Computed values

1. Ag3As11 (Cm): hybrid DFT (HSE06) lowest optical-branch frequency at the BZ center (negative for an imaginary mode) 38.47 cm⁻¹